DFT results

Formula, Case, Theory, Remark, Result
"hydroxyl-terminated anatase-phase TiO2(001) carrying 4.7 singly coordinated OH groups per nm², after 1.6 OH groups per nm² were each replaced by one Cl", 1.28 nm² surface cell, HSE06//r2SCAN+rVV10, -, highest occupied level of the slab's upper half (relative to vacuum) -9.16 eV; lowest unoccupied level of the slab's upper half (relative to vacuum) -5.26 eV
Al(CH3)ClF(ads) → AlClF(ads) + CH3(ads) on mixed-terminated (Al/Ir) IrAl(110), -, rev-vdW-DF2, an earlier saddle may be higher, Al-C distance in the transition state (breaking bond) 2.89 Å; magnitude of the transition state's imaginary frequency (rigid slab) 23 cm-1; net Bader charge on the adsorbate in the transition state 0.33 e; zero-point correction to the forward barrier 0.01 eV
ring-closed CH2CH2CH2CH2CHCH adsorbed on the aluminum-terminated (110) face of Al3Ti, -, rev-vdW-DF2, -, zero-point energy change on adsorption 0 eV; net Bader charge on the adsorbate -0.07 e; work function change on adsorption (one adsorbate per 1.4 nm²) -0.49 eV; highest harmonic wavenumber of the adsorbate 3046 cm-1
amorphous InGaZnO4 with a low mass density of 5.53 g cm⁻³, "O atom (neighbours Zn at 1.87 Å (which has 4 O), In at 2.03 Å (4 O), In at 2.09 Å (4 O); 2.02 Å from the defect) at an O vacancy holding one H (charge 0; as H on metal; the missing O was bonded to 3 In and 1 Zn; nearest metals In at 1.8 Å, Zn at 2.2 Å, In at 2.5 Å, In at 2.7 Å and In at 2.8 Å)", HSE06 on r2SCAN geometries, not checked against measurements; a learned potential made the glass; it may ionize in a larger cell; this form is never the stable one in HSE06, isotropic ¹⁷O hyperfine coupling -32.8 MHz; principal ¹⁷O hyperfine value (smallest in size) -22.0 MHz; principal ¹⁷O hyperfine value (middle in size) -22.3 MHz; principal ¹⁷O hyperfine value (largest in size) -53.9 MHz